Simulation summary

With DFT-r2SCAN, we obtain for monoclinic Cu4Ti3O8 (space group P2/m) (element: Li) an average binding energy per Li atom in the voids of 2.44 eV, an average Li intercalation voltage of 2.44 V, a relative volume change on filling with lithium of -0.1 % and a ΔE vs. competing phases (Li-filled host) of 84 meV atom⁻¹.